Computed values

Task: estimate the PBEsol on r2SCAN geometries result for nickel on the tungsten sublattice at the γus configuration for (112) slip by 1/2[11-1] in W (wolfram) in #229 (remark: not checked against measurements).
Answer: ΔE_seg (site adjacent to the fault plane, nearest position, negative = segregation favored) -1.135 eV

Task: estimate the r2SCAN result for the Ta-O pair (Ta on Cu's site and interstitial O) in Cu in Fm-3m (108-site supercell, 4.13 Å apart, sharing 1 host neighbour, O beside 6 Cu).
Answer: closest O-Cu contact 1.93 Å

Task: estimate the transition-state theory on ωB97M-V//r2SCAN+rVV10 result for the reaction O-[C3H9Si]* + Hf(NMe2)4 → O-Hf(NMe2)3* + [C3H9Si]NMe2 (Hf(NMe2)4 = tetrakis(dimethylamido)hafnium) at a full inhibitor layer of (dimethylamino)trimethylsilane (bound by SiMe3(NMe2) + H* → SiC3H9* + C2H7N; 2.0 per nm²), less one molecule per cell, on β-Si3N4(0001) with 6.0 OH and 6.0 NH per nm² (1.50 nm² cell, gas at 10 Pa) (remark: not checked against measurements; an unconfirmed saddle; the slab has a lower form; with estimated vibrations).
Answer: log10 of the rate constant from the adsorbed state in s⁻¹ at 250 °C -11.5

Task: estimate the r2SCAN + Boltzmann transport with a constant mean free path result for A15 Nb3Si in #223 (at the r2SCAN equilibrium geometry) (remark: not checked against measurements; the lattice has imaginary phonons at 295 K in one or more functionals).
Answer: three-axis average of the transverse orbital MR at a field-mean free path product of 100 T nm 2.6 %, three-axis average of the transverse orbital MR at a field-mean free path product of 1000 T nm 51 %, orbital Δρ/ρ (B ∥ I, three-axis average, Bℓ = 100 T nm) 1.2 % and orbital Δρ/ρ (B ∥ I, three-axis average, Bℓ = 1000 T nm) 17 %

Task: estimate the r2SCAN+rVV10 result for polar orthorhombic (Pca21) HfO2 with Sr on 6.25% of the cation sites and compensating vacancies on 3.12% of the O sites ((001) film at -2% biaxial strain, one quasi-random Hf30Sr2O62 cell).
Answer: ⟨Z*⟩ of Sr 2.67 e, ⟨Z*⟩ of Hf 5.15 e and ⟨Z*⟩ of O -2.58 e

Task: estimate the B3LYP-D4/C-PCM with no outer waters result for [RuO2F(OH)2]⁻ dissolved in water (trigonal-bipyramidal geometry, singlet state) (remark: a closed shell was kept, though an open one is lower).
Answer: oxygen–hydrogen bond length for the most positive hydrogen 0.976 Å, zero-point energy correction 93.1 kJ mol⁻¹ and coordination number of Ru 5

Task: estimate the PBE0-D4//rev-vdW-DF2 result for solid Hf(C13H21)(C7H7) (C13H21 has SMILES CC(C)(C)c1cc[c-](C(C)(C)C)c1, C7H7 has SMILES C1=CC=C[CH-]C=C1) (hypothetical molecular crystal built by substitution into the Zr analogue's structure, P21/c, 4 f.u. per primitive cell) (remark: the same calculation in rev-vdW-DF2 missed its lab check on differences between like compounds).
Answer: electronic energy change on sublimation (no vibrational terms) 101.5 kJ mol⁻¹, sublimation enthalpy at 298 K, estimated as the static lattice energy magnitude minus 2RT 96.6 kJ mol⁻¹ and van der Waals (D4) contribution to the static-lattice sublimation energy 116.3 kJ mol⁻¹

Task: estimate the r2SCAN result for HfO2 (polar orthorhombic Pca2₁) doped with Ca on 3.12% of the cation sublattice and charge-balanced by vacancies on 1.56% of O sites (Hf31CaO63 SQS (one configuration), (111) film strained biaxially by -1%, collective polarization reversal, o-t-o path) (remark: not checked against measurements).
Answer: ferroelectric switching barrier 68.5 meV per formula unit, end-point energy difference of the switching path (final minus initial) at fixed dopant arrangement 19.7 meV per formula unit and switched charge density along c divided by two (Ps) 49.7 μC/cm2

Task: estimate the rev-vdW-DF2//r2SCAN+rVV10 result for the reaction O-H* + Ru(tmm)(CO)3 → O-Ru(CO)3(tmm·H)* (Ru(tmm)(CO)3 = tricarbonyl(trimethylenemethane)ruthenium) at a full inhibitor layer of acetic acid (bound by AcOH + OH* → C2H3O2* + H2O; 6.7 per nm²), less one molecule per cell, on amorphous HfO2 surface bearing 6.7 OH groups per nm² (slab cell with a surface area of 1.19 nm²) (remark: not checked against measurements; a surface atom is drawn up, over an unknown barrier; one patch of a glass that a learned potential made).
Answer: final-state energy with products adsorbed, relative to reactants at infinite separation 0.68 eV

Q: What does r2SCAN+rVV10//rev-vdW-DF2 give for an adlayer of acac on Al-terminated θ-CuAl2(001) (1.46 nm² cell, acac: acetylacetonate) (remark: not checked against measurements; the surface itself rearranges; a forced packing, past saturation; may be too high, as it was run without spin)?
A: The mean energy of formation per adspecies at a surface density of 5.5 nm⁻², relative to CH4(g), H2O(g) and H2(g) is 5.39 eV.

Task: estimate the HSE06+rVV10 on r2SCAN+rVV10 geometries result for Ca/1H-WS2 free-standing monolayer with a four-S vacancy cluster made of two adjacent empty columns (one Ca atom) (remark: the same calculation in r2SCAN+rVV10 missed its lab check).
Answer: binding energy at the most stable site, relative to the free atom (positive = bound) 3.95 eV, transition-state energy for penetration relative to the free atom 0.11 eV, ΔE_min (ref. adatom on pristine sheet) -2.99 eV and ETS for penetration vs. adatom on the pristine sheet 1.07 eV

Q: What does HSE06//r2SCAN+rVV10 give for Si(111):Cl (one Cl atop each top-layer Si atom) at an added Cl coverage of 3.5 per nm² (A = 1.15 nm² per surface cell) (remark: a rebuilt layer, which a real surface needn't reach; r2SCAN+rVV10 missed its lab check on level shifts)?
A: The valence band maximum of the slab's upper half relative to vacuum is -6.46 eV and the LUMO level of the upper half of the slab relative to vacuum is -5.42 eV.

Q: What does r2SCAN give for the recoil ejection of SiH from the surface of α-cristobalite SiO2(101) with 4.9 Si-H per nm² (outward momentum normal to the surface imparted to the entire SiH moiety, attached via 3 Si–O bonds with its Si lying 1.35 Å beneath the topmost atom, 1.63 nm² simulation cell, 0 K)?
A: The mean length of its Si-O bonds to the surface (before the kick) is 1.62 Å, the Si-H bond length within the group (before the kick) is 1.47 Å, the pre-recoil total Bader charge of the fragment is 2.44 e, the pre-recoil Bader charge QB of the Si that receives the kick is 3.09 e and the mean Bader charge ⟨q_O⟩ of its bonding partners before the recoil is -1.62 e.

Task: estimate the HSE06-D3(BJ)//r2SCAN+rVV10 result for the reaction Ru(tmm)(CO)3 → Ru(tmm)(CO)2* + CO (Ru(tmm)(CO)3 = tricarbonyl(trimethylenemethane)ruthenium) at a full inhibitor layer of pyridine (bound by pyridine + H* → C5H6N*; 1.4 per nm²) on amorphous TiO2 surface bearing 4.1 OH groups per nm² (slab cell with a surface area of 1.46 nm²) (remark: not checked against measurements; one patch of a glass that a learned potential made; the reference layer relaxed to a lower form; the separated products may be too high).
Answer: reaction energy between isolated reactants and isolated products 0.48 eV

Task: estimate the rev-vdW-DF2//r2SCAN+rVV10 result for the reaction La(acac)* + Cl* + Hacac(g) → La(acac)2* + HCl(g) at a top La atom (originally bonded to 8 Cl) on (10-10)-oriented LaCl3 surface (A = 1.96 nm² per surface cell) (remark: not checked against measurements).
Answer: ΔE_uptake of the ligand -0.20 eV

Q: What does LAK give for O_i in an amorphous-HfO2 stack bounded by W(110) electrodes, with 6.2 more O atoms per nm² (1.3 Å from the outermost atomic plane of the electrode at interface 1, 8.8×10¹³ cm⁻²) (remark: one site in one model)?
A: The number of electrons transferred from the defect to the electrode (Bader) is -1.04 and the Bader charge of the O atom is -1.19 e.

Q: What does r2SCAN give for D022-Ga3Ti in #139 (remark: not checked against measurements)?
A: The ħ²ω_p² (Drude, E ∥ a) is 24.8 eV² and the squared Drude plasma frequency (ħω_p)² along c is 20.2 eV².

Q: What does HISS give for a Ga dangling bond (backed by three N) near the interface of Al2SiO5 on GaN(0001) (0.9 Å into the GaN from interface 1, the Ga face, (0001), of GaN against Al2SiO5, total charge +1, reaction: Ga-H + H on an anion → bare Ga + H2) (remark: one path at one site in one model; not checked against measurements)?
A: The ETS relative to isolated DB⁰ + H2(g) + h⁺ at the GaN VBM is -2.74 eV and the energy of the final state with respect to the bare neutral dangling bond, a free H2 molecule and a hole at the GaN valence band maximum is -2.96 eV.

Q: What does scalar-relativistic CCSD(T) give for a neutral Al atom interacting with a neutral Ni atom in vacuum (collision: head-on, energy: CM frame, electronic state: lowest found) (remark: not checked against measurements)?
A: The apsis of the collision at 1 eV is 1.610 Å, the apsis of the collision at 3 eV is 1.510 Å, the apsis of the collision at 10 eV is 1.323 Å, the apsis of the collision at 30 eV is 1.107 Å, the apsis of the collision at 300 eV is 0.663 Å and the apsis of the collision at 1000 eV is 0.4469 Å.

Task: estimate the r2SCAN result for IrAl (CsCl prototype), Σ3 (111)[1-10] symmetric tilt grain boundary, Ti on Al site (0.62 nm² per solute atom) (remark: not checked against measurements; the fracture surfaces are metastable).
Answer: Rice-Wang strengthening energy per solute atom (positive = strengthening, negative = embrittling), solute in its most stable site on either fracture surface 0.16 eV, ΔW_sep (solute at its lowest-energy fracture-surface site) 0.04 J/m2 and free surface segregation energy E_seg (bulk IrAl substitutional reference, solute in its lowest-energy site on either fracture surface, exothermic negative) -0.79 eV

Task: estimate the PBEsol on r2SCAN geometries result for Ni migration by the interstitial mechanism in Zr in P63/mmc (remark: the same calculation in r2SCAN missed its lab check).
Answer: height of the highest saddle point above the substitutional configuration of the diffusing atom 0.44 eV

Q: What does HSE06 on r2SCAN geometries give for an O atom (bonded to 2 In and 2 Zn; 2.47 Å from the defect) at an O vacancy holding two H (charge 0; as two H on metals; the missing O was bonded to 3 In and 1 Ga; nearest metals Ga at 1.9 Å, In at 2.3 Å, In at 2.6 Å, In at 2.6 Å and Ga at 3.3 Å) in amorphous mixed oxide of indium, gallium and zinc in the atomic proportions 2:1:2 (remark: such values missed their lab check; a learned potential made the glass; the sign means little, as η is near 1)?
A: The C_Q(¹⁷O) is 2.18 MHz.

Task: estimate the rev-vdW-DF2 result for the elementary step CH3C(CH2)N* + * → CH3C(CH)N* + H* on Ni(111) (remark: not checked against measurements).
Answer: reaction energy for separately adsorbed reactants and products -0.03 eV

Task: estimate the r2SCAN result for magnesium on the boron site (Mg(B)) in Al7BN8 in #8 (ordered alloy).
Answer: nearest-neighbour Mg–N distance, charge state 0 2.02 Å, distance of the Mg atom from the lattice site, charge 0 0.18 Å, nearest-neighbour Mg–N distance, charge state -1 2.05 Å and distance of the Mg atom from the lattice site, charge -1 0.11 Å